DFT results

[r²SCAN] Ti3SnC [Pm-3m], (100) surface: E_ads(H) from r2SCAN = -0.752 eV
[r2SCAN+rVV10] CaMgPd(100) surface [No. 62]: work function = 2.74 eV
[r²SCAN] CaRh2Sn(331) surface [No. 225]: work function = 3.29 eV
[r²SCAN] GaTi3N2 [No. 194], Si interstitial defect (Si_i): binding energy of a single interstitial Si atom = -1.41 eV, volume change on inserting one Si atom = 8.0 Å^3, change in total magnetic moment of the cell on adding one Si atom = 0.00 μ_B
[HSE06] K3GaSe3 [No. 14]: computed minimum vertical gap between the valence and conduction bands = 3.35 eV
[r²SCAN] Ca16Al24Cr3O60(SO4) [No. 82]: net spin moment = 0.00 μB per atom
[r2SCAN+U] ilmenite-type CuVO3 [No. 148]: elongation of the equilibrium crystal habit = 1, flatness of the crystal's equilibrium form = 1.49, dominant facet family's share of the equilibrium crystal shape (ECS) area = 37 %, Wulff-shape surface energy Σγ_hkl A_hkl/ΣA_hkl = 0.58 J m⁻², formation energy of a 5 nm nanoparticle = -1.748 eV per atom, Wulff crystal sphericity = 0.91
[G0W0 with spin-orbit coupling] SbAs3Se6 [No. 2]: computed band-gap energy = 2.02 eV